DFT (LDA) run on wurtzite aluminum nitride [P63mc], at 12 GPa finished: orientationally averaged electronic relative permittivity εr,∞ = 4.446, directionally averaged long-wavelength refractive index = 2.109, refractive index difference ne − no = 0.053; vs experiment: AlN (P63mc) at ambient pressure: electronic permittivity = 4.6; AlN (wurtzite, P63mc) at ambient pressure: refractive index = 2.2 (300 K)
DFT (PBE) run on wurtzite zinc selenide [P63mc], +1% biaxial strain in the (0001) plane (remark: doubtful) finished: orientationally averaged electronic relative permittivity εr,∞ = 7.259, directionally averaged long-wavelength refractive index = 2.694; vs experiment: unstrained ZnSe (F-43m): refractive index = 2.4 (at 2500 nm); unstrained ZnSe (cubic, F-43m): electronic permittivity = 5.9